[PBEsol on rescaled r2SCAN geometries] Ru (P6₃/mmc), cleavage fracture on a (0001) plane decorated with S_Ru substitutional defects, 3.95 S atoms/nm² (1 per 4 primitive surface cells), charge-neutral supercell, cleaved between atomic layers 2.13 Å apart (remark: not checked against measurements): change in work of separation per S solute atom vs. the undoped crystal, without surface relaxation = -2.32 eV, ideal cleavage strength (rigid separation, estimated at the opening where the r2SCAN stress peaks) = 32.5 GPa, relative change in maximum cleavage stress with respect to the pristine crystal, estimated at the separation where the r²SCAN traction peaks = -22.7 %